bixbyite In2O3, In-site vacancy neighboring interstitial H, charge -1, spin 1/2, on the In site with 6 O at a mean 2.19 Å, about C1 symmetry, nucleus: In with 6 O at 2.09 to 2.21 Å, 2.18 Å from the atom with the most spin by HSE06 hybrid DFT (remark: this charge is never the stable one) => quadrupole coupling eQVzz/h of ¹¹⁵In -176 MHz, field-gradient asymmetry η 0.27, net spin on the atom (in its Voronoi cell) -0.008 electrons, net s spin on the atom (in its PAW sphere) -0.004 electrons, net p spin on the atom (in its PAW sphere) -0.007 electrons, net d spin on the atom (in its PAW sphere) -0.001 electrons